compound  space group  system  functional  remark  result
4H-silicon carbide  #186  F<sub>C</sub>-B<sub>C</sub>, ground-state structure at each charge state q  DD-r2SCAN  not checked against measurements  P<sub>min</sub> (q = 0), lowest principal value of the elastic dipole tensor P<sub>ij</sub> (P > 0 for expansion) -2.7 eV; P<sub>2</sub> (q = 0), elastic dipole tensor eigenvalue with P<sub>1</sub> ≤ P<sub>2</sub> ≤ P<sub>3</sub> (positive for expansion) 14.7 eV; elastic dipole tensor, max. principal value (q = 0, > 0 for expansion) 27.1 eV
MnP-type nickel monosilicide  #62  Ga<sub>Ni</sub> center  RPBE  not checked against measurements  minimum principal component of the elastic dipole tensor (positive = expansive) 5.4 eV; median of the three elastic dipole tensor eigenvalues (positive when the crystal tends to expand) 9.0 eV; maximum eigenvalue of the elastic dipole tensor P<sub>ij</sub> (positive = expansive) 11.4 eV
disilicon dinitride oxide (Si<sub>2</sub>N<sub>2</sub>O)  #36  N<sub>O</sub> center, ground-state structure at each charge state q  r2SCAN  the supercell may bias an open shell's anisotropy; not checked against measurements  P<sub>min</sub> (q = 0), lowest principal value of the elastic dipole tensor P<sub>ij</sub> (P > 0 for expansion) 1.4 eV; P<sub>2</sub> (q = 0), elastic dipole tensor eigenvalue with P<sub>1</sub> ≤ P<sub>2</sub> ≤ P<sub>3</sub> (positive for expansion) 2.9 eV; elastic dipole tensor, max. principal value (q = 0, > 0 for expansion) 4.0 eV
hexagonal lanthanum oxide  -  F<sub>O</sub>-Al<sub>La</sub>, ground-state structure at each charge state q  DD-r2SCAN  the supercell may bias an open shell's anisotropy; unreliable, as a carrier is only weakly bound; not checked against measurements  P<sub>min</sub> (q = 0), lowest principal value of the elastic dipole tensor P<sub>ij</sub> (P > 0 for expansion) -8.8 eV; P<sub>2</sub> (q = 0), elastic dipole tensor eigenvalue with P<sub>1</sub> ≤ P<sub>2</sub> ≤ P<sub>3</sub> (positive for expansion) -6.5 eV; elastic dipole tensor, max. principal value (q = 0, > 0 for expansion) 1.3 eV